DFT results

DFT-r2SCAN gives an O vacancy near the interface of Al2O3 on As-terminated In0.5Ga0.5As(001) (4.6 Å into the amorphous Al2O3 from interface 2, the lower As-terminated (001) face of In0.5Ga0.5As against Al2O3, at a site bonded to 3 Al) (remark: one site in one model; shallow levels aren't counted) a q (E_VBM ≤ E_F ≤ E_CBM, In₀.₅Ga₀.₅As) of 0.00 e.
DFT-HSE06 predicts that Pt on Ti's site in rutile TiO2 in P42/mnm (net spin 0 μB at charge 0 and 1 μB at charge -1) (remark: depends on the cell's size; the host also self-traps holes; from an extrapolated curve; such barriers missed their lab check, and real ones can be far lower) has an E_b (Marcus), hole capture, q = -1 of 1.67 eV.